DFT results

Formula, Case, Functional, Remark, s-orbital spin population in the atom's PAW sphere [electrons], p-electron spin moment of the atom within its PAW sphere [electrons], d-orbital spin population in the atom's PAW sphere [electrons]
amorphous InGaZnO4 with a low mass density of 4.75 g cm⁻³, "Zn atom (neighbours O at 1.89, 1.90, 2.03 and 2.04 Å; nearest metal In at 2.87 Å; 7.02 Å from the defect) at an O vacancy holding one H (charge 0; as H on metal; the missing O was bonded to 1 In, 1 Ga and 1 Zn; nearest metals In at 2.1 Å, Zn at 2.1 Å, Ga at 3.0 Å, Ga at 3.5 Å and Zn at 3.7 Å)", r²SCAN, a learned potential made the glass; this form is never the stable one in HSE06, 0.001, 0.002, 0.005